Calculated properties

When PtCaSiGe<sub>2</sub> (I4mm, tetragonal) (under biaxial strain of -1.2% in the (110) plane) is calculated with PET-OMat-S (machine-learned potential) (remark: without LO-TO splitting), the top optical phonon is 387 cm⁻¹.
When hexagonal Na<sub>3</sub>Sb (P6<sub>3</sub>/mmc, hexagonal) (external pressure of 4 GPa) is calculated with GGA-PBEsol (remark: without LO-TO splitting), the top optical phonon is 239 cm⁻¹.